Simulation summary

With r2SCAN+D3(BJ), we obtain for Hf3S5Se3Zr (space group Pm, No. 6) a lattice constant a of 8.707 Å, a lattice parameter b of 3.678 Å and a c lattice constant of 8.809 Å.